Q: What does r2SCAN give for elemental silicon (space group Fd-3m, no. 227) (under [210] uniaxial tensile stress)?
A: The smallest silicon–silicon separation at maximum stress between atoms that were neighbours at zero strain is 2.36 angstrom and the max. Si-Si interatomic distance at max. stress (zero-strain neighbor list) is 2.57 angstrom.

Q: What does r2SCAN give for the [1-10]-tilt symmetric (115) grain boundary in WSi2 (C11b structure)?
A: The shortest Si-Si contact is 2.30 angstrom, the minimum Si-W distance is 2.48 angstrom and the shortest W-W contact is 2.65 angstrom.